Computed values

BI3 adsorbed on hydroxylated α-cristobalite SiO2(101) with 4.9 single Si–OH groups per nm² (molecular adsorbate, areal density 0.61 nm⁻²) was studied in r²SCAN+rVV10 (remark: this method missed its lab check), where its adsorption energy, defined as E(adsorbate/surface) − E(surface) − E(free adsorbate) equals -0.99 eV.